Simulation summary

Within r2SCAN, Fe4In (space group I4/m) is found to have a net spin moment of 2.12 Bohr magnetons per atom.
Within r²SCAN+rVV10, chalcopyrite zinc silicon arsenide (space group #122) is found to have a net spin moment of 0.00 Bohr magnetons per atom.
monoclinic Cs2Ga2As2O (space group #12) was studied in r²SCAN+rVV10, where its net spin moment equals 0.00 Bohr magnetons per atom.
monoclinic lithium orthotantalate (space group #13) was studied in HSE06, where its net spin moment equals 0.00 Bohr magnetons per atom.
monoclinic Sr3Si2As4 (space group #15) was studied in r2SCAN, where its net spin moment equals 0.00 Bohr magnetons per atom.
triclinic Hg8Zn3CoTe12 (space group #1) was studied in r²SCAN+rVV10, where its net spin moment equals 0.00 Bohr magnetons per atom.
Within PBE0, tetragonal Zr8GeSi7O32 (space group #82) is found to have a net spin moment of 0.00 Bohr magnetons per atom.
Within r2SCAN, monoclinic BaPt2Pb2 (space group #11) is found to have a net spin moment of 0.00 Bohr magnetons per atom.
orthorhombic CsSmSiS4 (space group #19) was studied in r2SCAN (remark: 4f moments left out), where its net spin moment equals 0.00 Bohr magnetons per atom.
Within r²SCAN+rVV10, monoclinic Sc8C5 (space group #12) is found to have a net spin moment of 0.00 Bohr magnetons per atom.
Within r²SCAN+rVV10, orthorhombic Ce2Ni2Zn (space group #71) is found to have a net spin moment of 0.00 Bohr magnetons per atom.
Within r²SCAN+rVV10, 1T-titanium diselenide is found to have a net spin moment of 0.00 Bohr magnetons per atom.